Calculated properties

CeSiO4 (I4_1/amd) by r2SCAN meta-GGA => n-type DOS effective mass 36 m_0, Nc at 300 K 5.5e+21 cm^-3, splitting between the lowest and second-lowest conduction bands 0.00 eV, mh* 2.1 m_0, hole DOS mass mdh 8.3 m_0, hole effective density of states (Nv) at 300 K 6e+20 cm^-3
Na2TlUCl6 (R3) by r2SCAN+U => n-type DOS effective mass 1.6 m_0, Nc at 300 K 5.1e+19 cm^-3, CB1–CB2 separation within the CBM spin channel 0.09 eV, separation between the spin-up and spin-down conduction band minima 0.07 eV, hole DOS mass mdh 36 m_0, hole effective density of states (Nv) at 300 K 5.4e+21 cm^-3
KAgHfSeS2 (P2_1/m) by r2SCAN meta-GGA => n-type DOS effective mass 1.5 m_0, Nc at 300 K 4.4e+19 cm^-3, splitting between the lowest and second-lowest conduction bands 0.30 eV, mh* 0.76 m_0, hole DOS mass mdh 1.4 m_0, hole effective density of states (Nv) at 300 K 4e+19 cm^-3
C8H6ClI (P1) by r2SCAN+rVV10 => n-type DOS effective mass 4.2 m_0, Nc at 300 K 2.2e+20 cm^-3, splitting between the lowest and second-lowest conduction bands 0.01 eV, mh* 3.5 m_0, hole DOS mass mdh 4.2 m_0, hole effective density of states (Nv) at 300 K 2.2e+20 cm^-3
KCdBe2F8 (C2/m) by r2SCAN meta-GGA => n-type DOS effective mass 13 m_0, Nc at 300 K 1.2e+21 cm^-3, mh* 3.0 m_0, hole DOS mass mdh 4.6 m_0, hole effective density of states (Nv) at 300 K 2.5e+20 cm^-3, separation of the two highest valence bands in the VBM spin channel 0.10 eV
KTlGeO4 (P2_1/m) by r2SCAN meta-GGA => n-type DOS effective mass 0.44 m_0, Nc at 300 K 7.3e+18 cm^-3, splitting between the lowest and second-lowest conduction bands 1.98 eV, mh* 2.8 m_0, hole DOS mass mdh 5.3 m_0, hole effective density of states (Nv) at 300 K 3.1e+20 cm^-3
Cs2RbInCl4 (P2/m) by r2SCAN+rVV10 => n-type DOS effective mass 0.85 m_0, Nc at 300 K 2e+19 cm^-3, splitting between the lowest and second-lowest conduction bands 0.73 eV, mh* 2.9 m_0, hole DOS mass mdh 3.0 m_0, hole effective density of states (Nv) at 300 K 1.3e+20 cm^-3
TlAgFe2Cl8 (R-3) by r2SCAN+U+rVV10 => n-type DOS effective mass 14 m_0, Nc at 300 K 1.3e+21 cm^-3, CB1–CB2 separation within the CBM spin channel 0.00 eV, mh* 14 m_0, hole DOS mass mdh 14 m_0, hole effective density of states (Nv) at 300 K 1.3e+21 cm^-3
Rb6H5I (C2/m) by r2SCAN+rVV10 => n-type DOS effective mass 2.3 m_0, Nc at 300 K 8.6e+19 cm^-3, splitting between the lowest and second-lowest conduction bands 0.21 eV, mh* 4.0 m_0, hole DOS mass mdh 4.9 m_0, hole effective density of states (Nv) at 300 K 2.7e+20 cm^-3
CeB2O4F (Pbca) by r2SCAN+U => n-type DOS effective mass 27 m_0, Nc at 300 K 3.5e+21 cm^-3, CB1–CB2 separation within the CBM spin channel 0.00 eV, separation between the spin-up and spin-down conduction band minima 0.84 eV, hole DOS mass mdh 19 m_0, hole effective density of states (Nv) at 300 K 2.1e+21 cm^-3
BaTiS3 (P2_1/m) by r2SCAN+rVV10 => n-type DOS effective mass 2.3 m_0, Nc at 300 K 8.9e+19 cm^-3, splitting between the lowest and second-lowest conduction bands 0.54 eV, mh* 0.78 m_0, hole DOS mass mdh 1.5 m_0, hole effective density of states (Nv) at 300 K 4.6e+19 cm^-3
Cu(BF4)2 (C2/m) by r2SCAN+rVV10 => n-type DOS effective mass 28 m_0, Nc at 300 K 3.7e+21 cm^-3, hole DOS mass mdh 32 m_0, hole effective density of states (Nv) at 300 K 4.5e+21 cm^-3, separation of the two highest valence bands in the VBM spin channel 0.64 eV